First-principles data

r2SCAN meta-GGA predicts that Ce3Sc4N8 in R-3m has a G of 92 GPa and a Young's modulus of 234 GPa.
r2SCAN+rVV10 predicts that hexagonal Sc₄SiN₃ in P6₃/mmc, #194 has a G of 127 GPa and a Young's modulus of 304 GPa.
r2SCAN meta-GGA predicts that rhombohedral RuIrF₆ in R-3, #148 has a G of 31 GPa and a Young's modulus of 79 GPa.
r2SCAN+rVV10 gives OsSeS in P213 a G of 134 GPa and a Young's modulus of 328 GPa.
r2SCAN+rVV10 predicts that NiAs-type PtBi in P63/mmc has a G of 33 GPa and a Young's modulus of 92 GPa.
DFT (PBEsol) predicts that rhombohedral HfNbN₂ in R-3m, #166 has a G of 185 GPa and a Young's modulus of 464 GPa.
r2SCAN meta-GGA predicts that LiSrSb in Pnma has a G of 28 GPa and a Young's modulus of 66 GPa.
r2SCAN meta-GGA gives tetragonal Ca₅Ag₂N₄ in P4/ncc, #130 a G of 33 GPa and a Young's modulus of 86 GPa.